First-principles data

With HSEsol, we obtain for NbScSr2O6 (P4/mcc, #124) (remark: doubtful: it includes the strain energy of another functional's geometry) an energy difference ΔE with respect to the I4/m ordered configuration of 24.06 meV per atom.